Formula; Symmetry; Functional; Result; expt.
Bi3Cd3La; P6_3/mmc; r²SCAN; magnetic moment per atom 0.00 μB/atom; -
Th2GeO6; Ccce; r²SCAN; r2SCAN electronic dielectric constant 4.27; -
HfTaN3; R-3; r²SCAN; "ρ 11.07 g/cc; energy above the lowest-energy combination of other phases 43 meV atom⁻¹; cohesive energy of the solid 7.25 eV/atom"; -
Zr3Cu4Ge2; P-62m; GGA-PBE; volume per atom 16.1 Å3/atom; -
Cs2InNbSe4; C2; HSE; calculated band gap 1.87 eV; -
Pt3Ti8B6; Cmmm; r²SCAN; enthalpy of formation -0.93 eV/atom; -
Ba5SrSi2O10; Fmm2; G₀W₀@r2SCAN; "minimum over k of Ec(k) − Ev(k) in r2SCAN-based G0W0 5.87 eV; G₀W₀/r²SCAN gap difference Eg(direct) − Eg(fundamental) 0.07 eV"; -
Fe3Sr2Ba3O12; R3m; r2SCAN+U; volume per atom 13.4 Å3/atom; -
InPtTb; P-62m; GGA-PBE; incompressibility 100 GPa; -
RuLiCs2O4; Cmc2_1; r²SCAN; "ρ 4.67 g/cc; cohesive energy of the solid 4.08 eV/atom"; -
copper(II) selenate; P2_1/m; r2SCAN+rVV10; volume per atom 11.9 Å3/atom; -
CdNi2B2; Cmmm; r²SCAN; "ρ 8.14 g/cc; energy above the lowest-energy combination of other phases 110 meV atom⁻¹; cohesive energy of the solid 4.64 eV/atom; Fermi-level density of states 0.24 per eV per atom"; -
Zn2La; P6/mmm; r²SCAN; incompressibility 53 GPa; -
CdPt4Y; F-43m; the RPA on formation and cohesion (on PBEsol's orbitals); RPA-calculated E_form -0.83 eV/atom; -
VW2CP; Cmcm; r²SCAN; enthalpy of formation -0.30 eV/atom; -
Mn2GeO6; P-42_1m; r²SCAN; magnetic moment per atom 0.00 μB/atom; -
V6SeS11; Pm; HSE; calculated band gap 0.70 eV; -
rock salt lanthanum monoxide; -; GGA-PBE; calculated band gap 0.00 eV; band gap = 0 eV (NaCl type, metallic, no gap)
iron(II) chloride; Pnnm; r2SCAN+U; enthalpy of formation -1.19 eV/atom; FeCl2 (R-3m): formation enthalpy = -1.1808 eV/atom (298.15 K)
V2K2Rb2O7; C2/m; r²SCAN; enthalpy of formation -2.47 eV/atom; -
CrMn2F6; P4_2/mnm; r2SCAN+U; enthalpy of formation -2.83 eV/atom; -
ZrScAsP; P4/mmm; r²SCAN; magnetic moment per atom 0.00 μB/atom; -
HgB2S4; I-4; r²SCAN; enthalpy of formation -0.36 eV/atom; -
K3Nb3O12B2; P31m; r2SCANh; magnetic moment per atom 0.00 μB/atom; -